compound, symmetry, system, method, ionization energy [eV]
Ca₂MgSi₂O₇, P2₁/c, "(100) surface, top layer half a layer of O, then Ca, from the bulk band edges", r2SCAN, 6.5
Cu2ZnSiTe2Se2, C2, "(001) surface, ending in half a plane of Zn over Te, from the bulk band edges", HSE06, 5.4
NaNb3O8, Ibam, "(011) surface, ending in O over O, from the bulk band edges", HSE06, 9.1
HfTiO4, I41/a, "(001) surface, ending in 2 O over HfTi, from the bulk band edges", HSE06, 8.7
double perovskite LiLa₂SbO₆, -, "(101̄) surface, top layer O, then O and O, from the bulk band edges", HSE06, 7.2
CaLa₂PtO₆, P2₁/c, "(101̄) surface, top layer O, then O, O and La, from the bulk band edges", HSE06, 5.5
Fe(BF4)2, C2/m, "(100) surface, ending in half a plane of F over B, half a plane of F and 2 F, from the bulk band edges", HSE06, 8.9
orthorhombic KCdF₃, Pnma, "(010) surface, top layer KF, then F, from the bulk band edges", HSE06, 7.3
ordered Mg₀.₈Cd₀.₂S, P3m1, "(101̄0) surface, top layer Mg₃Cd₂S₅, then Mg₅S₅, from the bulk band edges", HSE06, 6.6
Hg3CdS4, I-42m, "(110) surface, ending in HgCdS2 over Hg2S2, from the bulk band edges", r2SCAN+rVV10, 5.9
tetragonal scheelite BiVO4, I41/a, "(112) surface, ending in O over O, from the bulk band edges", r2SCAN, 7.1
Ag₂GaAlSe₄, I4̄, "(110) surface, top layer Se, then AgAl, from the bulk band edges", HSE06, 6.2